First-principles data

calcium metatantalate (space group Aea2, No. 41) | r²SCAN | heat of formation -3.26 eV atom⁻¹
FeAsSe (space group P21/c) | r²SCAN | crystal density 7.13 g/cm^3 | crystal binding energy relative to isolated atoms 3.58 eV atom⁻¹ | density of states at the Fermi level 0.10 per eV per atom [measured: density 7.24 g/cm³ (arsenopyrite type, 298 K, X-ray density)]
LaOSe (space group Cmce, No. 64) | HSE06+D3 | volume 20.0 Å³/atom
Pd2AgGa (space group Immm, No. 71) | r²SCAN | crystal density 10.69 g/cm^3 | E_compound − E_competing phases 29 meV/atom | crystal binding energy relative to isolated atoms 3.93 eV atom⁻¹ | density of states at the Fermi level 0.27 per eV per atom
Ge9As2Te9 (space group R3m, No. 160) | r2SCAN+rVV10 | volume 27.6 Å³/atom
SrBiO2Br (space group P4/mmm, No. 123) | r2SCAN+rVV10 | magnetization M 0.00 μ_B/atom
FeTlAs (space group P4/nmm, No. 129) | r2SCAN+rVV10 | crystal density 8.47 g/cm^3 | E_compound − E_competing phases 26 meV/atom | crystal binding energy relative to isolated atoms 3.51 eV atom⁻¹ | density of states at the Fermi level 0.08 per eV per atom
Sr2Cr3As2O2 (space group I4/mmm) | r2SCAN+rVV10 | compression modulus 80 GPa
RbVMoCl6 (space group P312, No. 149) | r2SCAN+U+rVV10 | calculated bandgap 2.51 eV
Mn2Al2O5(OH)3 (space group Pm, No. 6) | r2SCAN+rVV10 | calculated lowest direct bandgap 1.26 eV
CeNiGeN (space group P4/nmm, No. 129) | the free ion's multiplets | theoretical free-ion effective moment per f ion at 300 K 2.6 Bohr magnetons
LaAcCl6 (space group P-6, No. 174) | HSE06 with spin-orbit coupling | calculated bandgap 5.95 eV